DFT-HSE06 gives Nb₆Cr (space group C2/m, no. 12) a lowest optical phonon at the zone centre (negative if imaginary) of 87.35 cm⁻¹. DFT (LDA) gives TiNbMoZn (space group P4mm, no. 99) (remark: without LO-TO splitting) a top optical phonon of 281 cm⁻¹. HISS gives Ag2Fe2SeTe3 (space group C2) (remark: not the ground state) a volume of 29.1 Å³ per atom. DFT-r2SCAN gives wurtzite gallium mononitride (space group P6₃mc, no. 186) (uniaxial [11-20] strain of -1.2%) an energy relative to the unstrained cell of 1.586 meV/atom and a uniaxial stress, positive in tension of -3.683 GPa. PET-OMAD-S (machine-learned potential) predicts that Cu₂HgGeSe₃Te (space group Cm, no. 8) has a volume of 24.0 Å³ per atom. DFT (LDA) predicts that Hf₂TiN₃ (space group I4/mmm, no. 139) has a density of states within about 0.2 eV of the Fermi level of 0.321 states/eV per atom. DFT-PBEsol predicts that Ag₃CuAl₆ (space group P-3m1, no. 164) has a bulk modulus of 104 GPa. r2SCAN+rVV10+SOC predicts that Pb3ZnSSe3 (space group Amm2) has a volume of 27.2 Å³ per atom. SG4 predicts that Sc₆PtAuIn₄ (space group I4/mmm, no. 139) has a volume of 20.6 Å³ per atom. vdW-DF3-opt1 predicts that Cu₇Ga (space group Fm-3m, no. 225) has an energy of formation of -0.05 eV per atom. DFT-r2SCAN predicts that Rb₂LiBi (space group Cmcm, no. 63) has a lowest optical phonon at the zone centre (negative if imaginary) of 39.44 cm⁻¹. WC predicts that TiIrCoAl (space group F-43m, no. 216) (at 8 GPa) has a mean Fermi velocity of 3.322 10⁵ m/s and a largest spin moment on one atom of 0.882 μB.